Simulation summary

e + CoI$_{3}$ → I + CoI$_{2}$+ + 2e (dissociative ionization, gas phase) by B2GP-PLYP-D3(BJ)//ωB97X-D3(BJ) (remark: not checked against measurements; includes a large, rough spin-orbit shift; a ground state's spin is unsure) => reaction threshold energy from thermochemistry at 0 K 10.05 eV
bare TiN(100), C atom (bonded to 3 H and C) of intact adsorbed BuSH, coverage 0.86 per nm² by r²SCAN ΔSCF on r²SCAN+rVV10 geometries (remark: not checked against measurements; the hole is probably overscreened in this small cell) => core-level C 1s binding-energy shift (relative to C bonded to 3 H and C in gaseous BuSH, after adding the adsorbate-free surface's work function) -1.64 eV, final-state (screening) part of the C 1s shift (relative to C bonded to 3 H and C in gaseous BuSH, after adding the adsorbate-free surface's work function) -1.98 eV